Simulation summary

compound	space group	functional	mean atomic volume [Å^3/atom]
K5NaLiAl3Ge2O12	P1	r2SCAN	14.3